Simulation summary

compound & system & theory & remark & result \\
\hline
F on O's site in amorphous In-Ga-Zn oxide (In:Ga:Zn = 2:1:3) & at an O site originally bonded to Zn at 1.94 Å, Zn at 1.97 Å, In at 2.12 Å, In at 2.27 Å, Fermi level at the conduction band minimum, against ½F2 and ½O2 & HSE06 (relaxed in HSE06) & a learned potential made the glass; not checked against measurements; one site in one model; the ion has left its site, so it's more like an interstitial near a neutral vacancy & E_f (q = -1) 0.07 eV \\
AlMe3 adsorbed on amorphous Ta2O5 with 4.7 OH per nm² & molecular adsorption, coverage 0.79 nm⁻² & RPBE-D3//r2SCAN+rVV10 & not checked against measurements; one small patch, and a learned potential made the glass; the surface is metastable, as it has a lower form & adsorption energy relative to half a TMA dimer in the gas phase -1.25 eV \\